| compound | space group | system | theory | remark | surface energy [J/m²] |
|---|---|---|---|---|---|
| chalcopyrite InCuS$_2$(110) | - | 3.9-Å-thick slab | GGA-PBE | doubtful: it includes the strain energy of another functional's geometry | 0.32 |
| ordered Hg$_{0.5}$Zn$_{0.5}$Se(10-10) | P6$_3$mc | 3.6-Å-thick slab | PET-MAD-S 1.6 (machine-learned potential) | - | 0.24 |